Calculated properties

Within r2SCAN meta-GGA, wurtzite-derived Mg$_{2}$PN$_{3}$ ((100)-plane biaxial strain: +2%) is found to have an energy difference ΔE with respect to the unstrained lattice of 7.699 meV/atom and a mean biaxial stress (tension positive) of 5.970 GPa.